When Cu2In in Cmcm is calculated with LDA (remark: doubtful: it includes the strain energy of another functional's geometry), the energy relative to the Fd-3m structure is 45.89 meV/atom.
We ran r²SCAN on Mg2SiO4 in Fddd and found that its energy relative to the Fd-3m structure is 49.55 meV/atom.